First-principles data

## SrAgIBr$_5$ (space group No. 1)
LDA results
formation energy: -1.35 eV/atom

## Cd$_2$SPo (space group No. 122)
vdW-DF2 results
formation energy: -0.51 eV/atom

## Cs2K3ClI4 (space group Immm)
SCAN+rVV10 results
remark: doubtful: it includes the strain energy of another functional's geometry
formation energy: -1.92 eV/atom

## LiBaSb (space group No. 129)
PET-MAD-S 1.6 (machine-learned potential) results
formation energy: -1.17 eV/atom